Simulation summary

RPBE ΔSCF on r2SCAN+rVV10 geometries run on O-covered Mo(110) (0.50 ML, threefold sites, 2×1), surface Mo atom (bonded to 2 O and 10 Mo, and to Co of the adsorbate; 1.0 Å below the adsorbate-free surface's top heavy atom) beside reacted dicobalt hexacarbonyl tert-butylacetylene (rearranged), coverage = 0.55/nm2 (remark: its lab check passed, but had no case like this; other products may be lower) finished: Mo 3d5/2 core-level binding energy (CLBE, Fermi-level reference, aligned to one measured peak) = 228.22 eV, Mo 3d5/2 relative binding energy (substrate line set to zero) = 0.33 eV